Q: What does B2GP-PLYP-D3(BJ)//ωB97X-D3(BJ) give for the gas-phase dissociative electron attachment e⁻ + C5F12 → n-C3F7 + C2F5⁻ (parent molecule: perfluoropentane) (remark: not checked against measurements)?
A: The thermochemical reaction threshold ΔE(0 K) is 1.72 eV.

Q: What does r2SCAN+SOC + Boltzmann transport with a constant mean free path give for L12 ZrRh3 (r2SCAN structure) (remark: not checked against measurements)?
A: The three-axis average of the transverse orbital MR at a field-mean free path product of 100 T nm is 0.29 %, the three-axis average of the transverse orbital MR at a field-mean free path product of 1000 T nm is 17 %, the longitudinal orbital MR (three-axis average, field × mean free path = 100 T nm) is 0.10 % and the longitudinal orbital MR (three-axis average, field × mean free path = 1000 T nm) is 3.2 %.

Q: What does transition-state theory on rev-vdW-DF2//r2SCAN+rVV10 give for the etch step (*O)3Si(CH3) + H2O(g) → (*O)3Si(OH) + CH4(g) (H2O replacing CH3) on α-cristobalite SiO2(101) with 4.9 single silanols per nm² (1.63 nm² cell) (remark: r2SCAN+rVV10 missed its lab check on barriers)?
A: The log10 reaction rate (s⁻¹ per free site, from gas, 1 Torr, 25 °C) is -23.9, the log10 reaction rate (s⁻¹ per free site, from gas, 1 Torr, 250 °C) is -12.9, the log10 reaction rate (s⁻¹ per free site, from gas, 1 Torr, 600 °C) is -7.0, the log10 of the rate constant in s⁻¹ for passage from the adsorbed state through the TS at 25 °C is -23.4, the log10 of the rate constant in s⁻¹ for passage from the adsorbed state through the TS at 250 °C is -8.2 and the log10 of the rate constant in s⁻¹ for passage from the adsorbed state through the TS at 600 °C is -0.1.

Q: What does PBEsol (partly with r2SCAN force constants) + T-matrix and Boltzmann transport give for O substituting for C in 3C-silicon carbide (charge +1, 1 unpaired electron, no free-carrier scattering) (remark: the same calculation in r2SCAN missed its lab check on dopants that give free carriers; the defect's scattering is probably a little low; leaves out scattering by the defect's spin or reorientation)?
A: The defect concentration for a 10% reduction in lattice thermal conductivity at 300 K is 5.3e+18 cm⁻³ and the defect concentration for a 50% reduction in lattice thermal conductivity at 300 K is 1.3e+20 cm⁻³.

Task: estimate the HSE06 on r2SCAN geometries result for heavily niobium-doped ZnO (P63mc, 2.78% of the zinc replaced, 1.2×10²¹ dopant atoms/cm³) (periodic array of neutral dopants, at the undoped r2SCAN lattice, site symmetry m, no spin-orbit coupling) (remark: not checked against measurements; another form is close in energy, and other methods may prefer it).
Answer: Fermi level position above the conduction band edge of the undoped host in the rigid-band approximation (RBA) at the same electron count 1.175 eV and N(E_F) of the undoped host with rigid bands filled to the same electron concentration 1.9e+21 per eV per cm³

Task: estimate the DFT-r2SCAN result for an In atom (bonded to 5 O; 2.16 Å from the defect) at an O vacancy (charge 0; the missing O was bonded to 4 In; nearest metals In at 1.7 Å, In at 2.2 Å, In at 2.3 Å, In at 2.6 Å and Zn at 3.1 Å) in amorphous ternary oxide containing indium and zinc in a mole ratio of 1 to 1 (remark: such values missed their lab check, which had only other elements; a learned potential made the glass; includes a lasting rearrangement of the glass; the sign means little, as η is near 1).
Answer: ¹¹⁵In NMR quadrupolar coupling parameter C_Q -120 MHz and quadrupolar asymmetry parameter η_Q 0.94

Q: What does r2SCAN+rVV10 give for a surface Ru atom (bonded to 9 Ru, and to C and Ru of the adsorbate; 0.1 Å above the adsorbate-free surface's top heavy atom; one of 2 alike) beside intact adsorbed RuCp2 on bare Ru(0001) (coverage 0.99 per nm²) (remark: partly dissociated, with a bond stretched by over 18%; at best metastable, as a reacted form is lower)?
A: The shortest Ru–Ru bond is 2.63 Å, the length of the longest ruthenium–ruthenium bond is 2.77 Å, the interatomic distance of the Ru-C bond (substrate to adsorbate) is 2.14 Å and the bond distance r(Ru–Ru) to the adsorbate is 2.71 Å.

Q: What does one-shot HSE06 on r2SCAN+rVV10 orbitals and geometries give for a free-standing (101)-oriented film of polar orthorhombic HfO2 (Pmn21, 6 cation layers thick) (indexed on a 3.4 × 5.1 × 3.8 Å cell, with 1 × (OH⁻ added on the positive face and H⁺ added on the negative face) per 26 Å² cell, faces named by its polarization as cut) (remark: not checked against measurements; the film left that phase as it relaxed, and what it became depends on the search)?
A: The slab energy in excess of the bulk crystal and free H2O at 0 K, divided by the total area of both surfaces is 1.262 J m-2 and the total energy referenced to the bulk monoclinic (P21/c) crystal and isolated H2O molecules at T = 0 K is 479.4 meV per cation.

Task: estimate the r2SCAN+rVV10 result for an individual Ar atom on a suspended, defect-free hexagonal bilayer SiO2 membrane (at the transition state for passing through) (remark: within the noise).
Answer: imaginary frequency along the path in the rigid-sheet approximation 90 cm-1

Q: What does PBEsol on rescaled r2SCAN geometries give for a free-standing 4.12 nm thick (0001) film of WC in P-6m2 (29 atomic layers, both faces W-terminated) (remark: this method missed its lab check on elements' work functions)?
A: The work function Φ is 5.03 eV.

Q: What does DFT-r2SCAN give for an O atom (neighbours Ga at 1.85 Å (which has 4 O), In at 2.07 Å (5 O), Zn at 2.07 Å (5 O)) in amorphous InGaZnO4 of low density (5.24 g/cm³) (defect-free, quenched sample 2) (remark: not checked against measurements; a learned potential made the glass)?
A: The O 1s binding energy shift in the initial-state approximation, relative to the O mean in the pristine film is -0.28 eV.

Task: estimate the RPBE result for an ordered alloy with C on 1 of 16 Si sites in Si in Fd-3m (neutral Si15C cell of symmetry F-43m, in tension along [111], other stresses relaxed) (remark: the structure may change to another form before the highest stress).
Answer: true stress at 22.5% elongation 14.3 GPa and true stress at 25% elongation 13.4 GPa

Q: What does HSE06-D3(BJ)//r2SCAN+rVV10 give for the reaction F* + HfCl4 → Cl* + HfFCl3 on amorphous Si3N4 functionalized with fluorine at 4.3 atoms/nm² and NH at 4.3 groups/nm² (1.16 nm² cell) (remark: r2SCAN+rVV10 missed its lab check on barriers; its edge-sharing tetrahedra may be unusually reactive; one patch of a glass that a learned potential made; the slab has a lower form)?
A: The reaction barrier from the adsorbed state is 1.14 eV and the E_TS − E(separated reactants) is -0.02 eV.

Task: estimate the r2SCAN+rVV10 result for Pca2₁ ZrO2 with 6.25% Ti on the cation sites ((001) film at +1% biaxial strain, one quasi-random Zr30Ti2O64 cell, uniform polarization reversal with the polar and spacer layers swapping roles).
Answer: mean distance moved by the anions relative to the cations 0.517 Å and average dynamical charge per anion along the switching path -1.93 e

Task: estimate the harmonic transition-state theory on RPBE//rev-vdW-DF2 result for SiF4* → SiF3* + F* on Ir(211) precovered with 16.4 Si/nm² (1.09 nm² cell) (remark: the layer is metastable).
Answer: log10 of the fraction of gas-phase collisions with the surface that lead to reaction at 300 °C -13.4

Task: estimate the r2SCAN+rVV10//rev-vdW-DF2 result for (CH3)3CN* → CH3C(CH2)(CH3)N* + H* on Mo(321) (remark: not checked against measurements).
Answer: surface reaction energy ΔE, each adsorbate in its own cell -0.79 eV

Task: estimate the ωB97M-V/SMD//B3LYP-D4 with 12 explicit outer waters result for [Cr(H2O)6]²⁺ = [Cr(OH)(H2O)4]⁺ + H2O + H⁺ (aqueous) (remark: this method missed its lab check; the method's mean absolute error on like measurements is 1.6 log units).
Answer: acid dissociation constant (pKa) at 25 °C 6.3 and standard molar Gibbs energy of reaction at 25 °C 36.0 kJ mol⁻¹

Task: estimate the ωB97M-V//ωB97X-D3(BJ) result for the gas-phase dissociation Ag(PF3)⁻ → Ag⁻ + PF3 (remark: not checked against measurements).
Answer: dissociation energy at 0 K 0.33 eV

Task: estimate the r2SCAN-D4//ωB97X-D3(BJ) result for gaseous Ir(thd)⁻ (doublet, anion of: (2,2,6,6-tetramethyl-3,5-heptanedionato)iridium) (remark: a ground state's spin is unsure).
Answer: relative electronic energy of the quartet state (doublet = 0) 0.19 eV

Q: What does DFT-r2SCAN give for interstitial O at the coincidence interface of Al-terminated θ-CuAl2(001) with Ti(0001) (one solute atom per 1.08 nm², matched at 3:15 surface cells, rotated by 15°, Ti strained by 0.1% and -3.6%) (remark: not checked against measurements; an idealized interface, with no sites tried inside the Ti; the partner has distorted; the host has moments that may be an artifact; the interface was relaxed in a higher electronic state; the fracture surfaces are metastable; the conductor would break within itself first)?
A: The free-surface segregation energy from an interstitial site in bulk CuAl2 (negative if bound) (solute on the Ti fracture surface) is -2.33 eV.

Q: What does HISS give for an In vacancy with added H near the interface of amorphous HfO2 on amorphous In2O3 (3.0 Å into the amorphous In2O3 from interface 1) (remark: one site in one model; includes a wider rearrangement of the stack; a broken-symmetry spin state; its depth differs with its charge; not checked against measurements)?
A: The H binding energy at fixed charge state q = +3 (free-atom reference, positive = bound) is 4.82 eV and the H binding energy at fixed charge state q = +2 (free-atom reference, positive = bound) is 4.84 eV.

Task: estimate the harmonic transition-state theory on RPBE//rev-vdW-DF2 result for the reaction Ta((CH3)3CN)(N(CH3)2)2(NH)* → Ta((CH3)3CN)(N(CH3)2)2N* + H* on N-terminated ε-TaN(10-11).
Answer: log10(k_1/s⁻¹), forward step, T = 200 °C -2.6, log10(k_1/s⁻¹), forward step, T = 300 °C -0.1, log10(k_1/s⁻¹), forward step, T = 400 °C 1.7 and lg(k_rev/s⁻¹) at 300 °C, site-normalised, unit coverages -9.1

Task: estimate the DFT-r2SCAN result for an In atom (bonded to 5 O; to 6 O without the defect; 2.32 Å from the defect) at an O vacancy holding one H (charge +1; as H on metal; the missing O was bonded to 1 In and 3 Zn; nearest metals Zn at 1.6 Å, Zn at 2.3 Å, In at 2.3 Å, Zn at 2.9 Å and Zn at 3.6 Å) in amorphous ternary oxide containing indium and zinc in a mole ratio of 1 to 2 (remark: not checked against measurements; a learned potential made the glass; includes a lasting rearrangement of the glass; without the cell's charged background, about 0.2 eV higher per unit of positive charge; with the core hole its sign may differ).
Answer: In 1s binding energy shift in the initial-state approximation, relative to the In mean in the pristine film 0.07 eV and defect-induced initial-state shift in the In 1s binding energy of the same atom -0.02 eV

Task: estimate the r2SCAN+rVV10 result for rutile-type TiO2 ((101) film strained 50% of the way to the lattice of IrO2, space group P21/c, the ideal rutile cell's axes) (remark: not checked against measurements).
Answer: cell length a 4.606 Å, lattice parameter b 4.529 Å, lattice constant c 2.955 Å, cell volume per formula unit 30.82 Å3 and maximum deviation from 90° of the angles between lattice vectors 0.2 degrees

Q: What does ωB97M(2)//PBE0-D3(BJ) give for the gas-phase reaction WO2Cl2 → WOCl2 + O (remark: not checked against measurements; a ground state's spin is unsure)?
A: The bond dissociation energy at 298 K (as an enthalpy) is 692.3 kJ mol⁻¹.

Q: What does ωB97M-V//ωB97X-D3(BJ) give for gaseous YOCl (name: chlorooxoyttrium)?
A: The change in cation energy upon geometry optimization from the neutral structure is -0.50 eV and the energy of the relaxed anion relative to the anion at the neutral geometry is -0.09 eV.

Q: What does CCSD(T)//ωB97X-D3(BJ) give for the gas-phase ligand exchange Ga(CH3)3 + Al(C2H5)3 → Ga(C2H5)(CH3)2 + Al(C2H5)2(CH3) (remark: not checked against measurements)?
A: The ΔH_r(T = 298 K) is -5.0 kJ mol⁻¹.

Q: What does scalar-relativistic r2SCAN give for the isolated neutral H–Y diatomic system (lowest electronic state found, positive if the Y end is positive)?
A: The electric dipole moment μ(r = 0.6 Å) is 0.63 D, the electric dipole moment μ(r = 0.7 Å) is 0.89 D, the electric dipole moment μ(r = 0.8 Å) is 1.08 D, the electric dipole moment μ(r = 0.9 Å) is 1.16 D, the electric dipole moment μ(r = 1 Å) is 1.13 D and the electric dipole moment μ(r = 1.1 Å) is 1.03 D.

Task: estimate the scalar-relativistic LDA result for an isolated pair of neutral Co and Mo atoms (lowest electronic state found, head-on collision, by centre-of-mass energy) (remark: not checked against measurements).
Answer: classical turning point at 1000 eV 0.598 Å and classical turning point at 3000 eV 0.4194 Å

Task: estimate the r2SCAN+rVV10 result for the reaction AlEt3 → AlEt2* + Et* (AlEt3 = triethylaluminium) at a full inhibitor layer of aniline (bound by aniline → C6H6N* + ½ H2; 2.0 per nm²), less one molecule per cell, on clean (110) surface of tungsten (1.48 nm² cell) (remark: not checked against measurements).
Answer: reaction energy before product desorption, relative to the separated reactants -3.14 eV

Task: estimate the ωB97M(2)//PBE0-D3(BJ) result for the gas-phase reaction Ca(OtBu)2 → Ca(OH)(OtBu) + Me2C=CH2 (remark: not checked against measurements).
Answer: ΔH‡ (298 K), one step 265.9 kJ mol⁻¹

Task: estimate the PBE0-D3(BJ)//ωB97X-D3(BJ) result for the gas-phase dissociative electron attachment e⁻ + InMe2Et → InMeEt⁻ + CH3 (remark: not checked against measurements).
Answer: thermochemical reaction threshold ΔE(0 K) 1.41 eV